Within DFT (PBEsol), hexagonal delafossite YCuO2 (at 10 GPa) is found to have a lowest optical-branch frequency at the BZ center (negative for an imaginary mode) of 15.81 cm⁻¹.
Within PET-MAD-S 1.6 (machine-learned potential), In2Au3Sb5 (R3m) is found to have a lowest optical-branch frequency at the BZ center (negative for an imaginary mode) of 14.88 cm⁻¹.